DFT results

We ran GGA-PBEsol on Ti2CuAl3 (P3m1) and found that its density of states within about 0.4 eV of the Fermi energy is 0.715 states/eV per atom.